{"compound": "La-V co-doped m-ZrO2 (P21/c), 3.12 cat% La and 3.12 cat% V", "system": "stress-free, one quasi-random Zr30LaVO64 cell", "method": "HSE06", "remark": "not checked against measurements", "calculated E_gap (counting any defect levels) [eV]": 3.50}
{"compound": "Ruddlesden-Popper Sr4Ti3O10 in which La occupies 1 of the Sr sites and Sc occupies 1 of the Ti sites in each 2-formula-unit cell", "system": "lowest arrangement found, stress-free, space group P1", "method": "DD-PBE0 on r2SCAN+rVV10 geometries", "remark": "not checked against measurements; the Ruddlesden-Popper cell can't hold tilts that may lower it", "calculated E_gap [eV]": 3.63}
{"compound": "zinc- and hafnium-codoped wurtzite AlN, with 8.33% and 8.33% of cation sites occupied, respectively", "system": "(0001) film at -3% biaxial strain, one quasi-random Al40Zn4Hf4N48 cell, uniform polarization reversal through the layered hexagonal structure", "method": "HSE06 on r2SCAN+rVV10 geometries", "calculated E_gap (at the transition state) [eV]": 3.40}
{"compound": "indium- and gadolinium-codoped wurtzite AlN, with 16.7% and 16.7% of cation sites occupied, respectively", "system": "stress-free, one quasi-random Al32In8Gd8N48 cell, lowest unconstrained path found for polarization reversal in 48 formula units", "method": "HSE06 on r2SCAN+rVV10 geometries", "remark": "4f levels left out", "calculated E_gap (at the transition state) [eV]": 3.19}
{"compound": "Sc:HfO2 in the antipolar Pbca phase, 6.25 cation% Sc, with compensating V_O on 1.56% of O sites", "system": "clamped to the polar phase's (111) plane at -2% biaxial strain, in its own lowest orientation, one quasi-random Hf30Sc2O63 cell", "method": "LDA", "remark": "not checked against measurements", "calculated E_gap (counting any defect levels) [eV]": 3.59}
{"compound": "polar orthorhombic (Pca21) Hf0.5Zr0.5O2 with Lu on 6.25% of the cation sites and compensating vacancies on 1.56% of the O sites", "system": "clamped to the polar phase's (111) plane at +2% biaxial strain, in its own lowest orientation, one quasi-random Hf15Zr15Lu2O63 cell", "method": "LDA", "remark": "not checked against measurements", "calculated E_gap (counting any defect levels) [eV]": 3.42}
{"compound": "wz-ZnS with a cation-site Cd concentration of 33.3%", "system": "stress-free, one quasi-random Zn32Cd16S48 cell", "method": "LDA", "remark": "the same calculation in HSE06 missed its lab check", "calculated E_gap (counting any defect levels) [eV]": 1.66}
{"compound": "polar orthorhombic (Pca21) HfO2 with La on 6.25% of the cation sites and compensating vacancies on 1.56% of the O sites", "system": "clamped to the polar phase's (001) plane at 0% biaxial strain, in its own lowest orientation, one quasi-random Hf30La2O63 cell", "method": "LDA", "remark": "not checked against measurements", "calculated E_gap (counting any defect levels) [eV]": 3.47}
{"compound": "rutile-structured TiO2 with 2 indium substituted for titanium and 2 interstitially incorporated hydrogen per 8 formula units", "system": "lowest arrangement found, stress-free, space group Pm", "method": "DD-PBE0 on r2SCAN+rVV10 geometries", "remark": "not checked against measurements", "calculated E_gap [eV]": 3.81}
{"compound": "ZrSSe/SnSe2 van der Waals bilayer in AbC AbC stacking, upper ZrSSe layer with Se facing SnSe2, S facing vacuum and Zr in between", "system": "sites lettered from the bottom, anions in capitals, strained to a common lattice", "method": "r2SCAN+rVV10", "remark": "not checked against measurements", "calculated E_gap [eV]": 0.97}
{"compound": "wurtzite AlN doped with Zr (6.25% of cation sites), charge-compensated by cation vacancies (2.08% of cation sites)", "system": "(0001) film at -3% biaxial strain, one quasi-random Al44Zr3N48 cell, lowest unconstrained path found for polarization reversal in 48 formula units", "method": "HSE06 on r2SCAN+rVV10 geometries", "calculated E_gap (at the transition state) [eV]": 4.16}
{"compound": "a bilayer of HfSSe (S-Hf-Se from the bottom) on HfSe2 in AbC BaC stacking", "system": "sites lettered from the bottom, anions in capitals, strained to a common lattice", "method": "HSE06 on r2SCAN+rVV10 geometries", "remark": "not checked against measurements", "calculated E_gap [eV]": 1.16}
{"compound": "polar orthorhombic (Pca21) HfO2 with Mg on 6.25% of the cation sites and compensating vacancies on 3.12% of the O sites", "system": "clamped to the polar phase's (001) plane at -2% biaxial strain, in its own lowest orientation, one quasi-random Hf30Mg2O62 cell", "method": "HSE06 on r2SCAN+rVV10 geometries", "remark": "not checked against measurements", "calculated E_gap (counting any defect levels) [eV]": 5.43}
{"compound": "monoclinic P21/c HfO2 with 6.25% cation-site Na doping and 4.69% of O sites vacant for charge compensation", "system": "stress-free, one quasi-random Hf30Na2O61 cell", "method": "PBEsol", "remark": "not checked against measurements", "calculated E_gap (counting any defect levels) [eV]": 3.67}
{"compound": "layered hexagonal (held flat) ZnS with Cd on 41.7% of the cation sites", "system": "stress-free, one quasi-random Zn28Cd20S48 cell", "method": "r2SCAN+rVV10", "remark": "the same calculation in HSE06 missed its lab check", "calculated E_gap (counting any defect levels) [eV]": 1.86}
{"compound": "Al0.75Sc0.25N, layered hexagonal, buckling suppressed by constraint, cation-site dopants Mg (8.33%) and Zr (8.33%)", "system": "stress-free, one quasi-random Al28Sc12Zr4Mg4N48 cell", "method": "r²SCAN", "remark": "the same calculation in HSE06 missed its lab check", "calculated E_gap (counting any defect levels) [eV]": 1.73}